| formula | symmetry | case | functional | remark | defect formation energy [eV] |
|---|---|---|---|---|---|
| tetragonal CaMg₂Cu₂ | I4/mmm, No. 139 | neutral antisite calcium on the copper sublattice, 25-atom cell, from the pure elements | HSE06 hybrid DFT | doubtful: it includes the strain energy of another functional's geometry | 2.0 |
| hexagonal Mg₃RhPd₂Ga₃ | P-62m, No. 189 | neutral magnesium vacancy defect, 27-atom cell, from the pure elements | DFT (PBEsol) | - | 2.0 |
| triclinic CaRhAl₁₁ | P-1, No. 2 | neutral interstitial aluminum, 26-atom cell, from the pure elements | r2SCAN meta-GGA | doubtful | 2.6 |
| Zr2NiAl8 | P4/mmm | neutral Zr interstitial, 44-atom cell, from the pure elements | PET-OMAD-S (machine-learned potential) | - | -0.2 |